Calculated properties

crystal; symmetry; case; theory; conduction-band effective mass [m_0]
K2TaNbO6; R3m, rhombohedral; -; PBEsol; 0.46
Ga2Al2B3As7; I-4m2, tetragonal; under 2.5 GPa pressure; PBE+D3; 0.31